We ran DFT (r2SCAN) on Sc4Ru3Rh in I4/mmm and found that its ε_2^inter(3 eV) is 11 and its ε_2^inter(5 eV) is 13.